DFT results

Q: What does r2SCAN meta-GGA give for NaSr3Mg8 [#160]?
A: The E_form is -0.06 eV atom⁻¹.

Task: estimate the r2SCAN meta-GGA result for LaZn5Ga7 [#44].
Answer: mean atomic volume 17.4 A^3/atom